Simulation summary

| formula | space group | system | method | remark | result |
|---|---|---|---|---|---|
| Ru | P6₃/mmc, hexagonal | C-Cl pair, with C interstitial and Cl substituting off-center for Ru,, 96-site supercell, 4.78 Å apart, sharing no host neighbours, C beside 6 Ru, Cl beside 3 Ru | DFT (r2SCAN) | not checked against measurements; may include binding to the vacancy beside Cl; the interaction reaches far, so further shells and periodic images may matter | pair binding energy (positive when binding is favorable) 0.109 eV |
| Mo (molybdenum) | Im-3m, #229 | W_Mo + O_i defect complex, 3.54 Å pair in a 108-site cell, 2 host atoms common to both first shells, O–Mo coordination number 6 | PBEsol on rescaled r2SCAN geometries | not checked against measurements | pair binding energy (positive when binding is favorable) -0.015 eV |
| one Zr atom on free-standing pristine monolayer 1T-PtSe2 | - | - | HSE06+rVV10 on r2SCAN+rVV10 geometries | the same calculation in r2SCAN+rVV10 missed its lab check; at its deepest site the atom has taken the place of one Pt, which it pushed off | E_sheet + E_free atom − E_sheet+atom at the most stable site 7.49 eV |
| Al (aluminium) | Fm-3m, #225 | N_i-S_Al defect pair (S off-center), 108-site supercell, pair separation 3.49 Å, 1 common host neighbor, N coordinated by 4 Al and S by 3 Al | RPBE on rescaled r2SCAN geometries | not checked against measurements; may include binding to the vacancy beside S | pair binding energy (positive when binding is favorable) 0.139 eV |